| formula | symmetry | system | functional | remark | result |
|---|---|---|---|---|---|
| Pd4Au5 | I4/mmm | (100) surface, 4.3 Å film | hybrid DFT (HSE06) | doubtful | density of states within about 0.2 eV of the Fermi level 0.331 states/eV per atom |
| monoclinic tin gallium fluoride SnGaF<sub>5</sub> | C2/c | Tl<sub>Sn</sub>, 1 out of 4 | hybrid DFT (HSE06) | doubtful: it includes the strain energy of another functional's geometry | substitution energy 1.6 eV |
| tetragonal CuBO<sub>2</sub>(1 1 0) surface | I-42d | 6.1-Å-thick slab | r2SCAN+D3(BJ)-ATM | - | electron affinity 3.3 eV |
| tetragonal W-Ir compound WIr(1 1 0) surface | P4/mmm | 5.8-Å-thick slab | GAM | - | surface energy 3.9 J/m2 |
| tetragonal Sc-Zr-Ag compound Sc<sub>4</sub>ZrAg<sub>5</sub>(1 0 1) surface | P4/mmm | 9.9-Å-thick slab | DFT (r2SCAN) | - | mean distance to the nearest neighbour 2.864 Å; distance between the film's outermost nuclei 9.296 Å; shortest distance between two atoms 2.822 Å |
| Zr2Se3Te | Cc | sheet, 1 layer | r2SCAN+rVV10 | - | electron affinity 5.0 eV |
| tetragonal In<sub>4</sub>GaAs<sub>2</sub>Sb<sub>3</sub>(1 0 0) surface | I-4m2 | 8.9-Å-thick slab | r2SCAN+D3(BJ) | - | electron affinity 4.0 eV |
| monoclinic Cd<sub>2</sub>Hg<sub>2</sub>STe<sub>3</sub>(0 1 0) surface | Cm | 6.7-Å-thick slab | hybrid DFT (HSE06) | - | computed smallest direct gap 1.747 eV |
| triclinic vanadium sulfide V<sub>3</sub>S<sub>5</sub> | P-1 | W<sub>V</sub> (site 2 of 4), 1 out of 12 | DFT-PBEsol | - | substitution energy 1.0 eV |
| orthorhombic chromium molybdenum arsenide CrMoAs<sub>2</sub>(0 1 0) surface | Pmc2<sub>1</sub> | 18.7-Å-thick slab | r2SCAN+rVV10 | - | surface energy 2.6 J/m2 |
| orthorhombic Hf<sub>3</sub>NbCN<sub>2</sub> | Imm2 | - | v2-sregTM | - | density of states within about 0.2 eV of the Fermi level 0.431 states/eV per atom |
| rhombohedral strontium indium tin oxide SrIn<sub>2</sub>SnO<sub>6</sub>(11-20) surface | R-3 | 11.1-Å-thick slab | hybrid DFT (HSE06) | - | computed smallest direct gap 3.309 eV |
| tetragonal Ti-Co-Ag-Al compound TiCoAgAl(1 1 0) surface | P4mm | 4.0-Å-thick slab | DFT (r2SCAN) | doubtful | density of states within about 0.2 eV of the Fermi level 0.830 states/eV per atom |
| orthorhombic Nb<sub>6</sub>AlSi<sub>2</sub>C<sub>3</sub> | Cmcm | - | DFT-PBEsol | doubtful: the average over energy may be far from the value at the Fermi level itself, and can even change the other way | density of states within about 0.4 eV of the Fermi level 0.397 states/eV per atom |
| monoclinic Pd-Pt-Co-Al compound Pd<sub>3</sub>Pt<sub>3</sub>CoAl<sub>2</sub> | Cm | - | PET-OMat-S (machine-learned potential) | - | bulk modulus 176 GPa |
| InSbSeTe2 | R-3m | - | SevenNet-l3i5+D3(BJ) (machine-learned potential) | - | formation energy -0.3 eV/atom |